Computed values

CH2OH on the Hf/N-terminated (100) surface of HfN / rev-vdW-DF2 (remark: the program warned about an electronic state) / shortest bond from adsorbate C to surface Hf: 2.38 Å / shortest bond from adsorbate O to surface Hf: 2.28 Å / longest C-H bond length within the adsorbate: 1.11 Å / C-O bond length within the adsorbate: 1.51 Å / O-H bond length within the adsorbate: 0.97 Å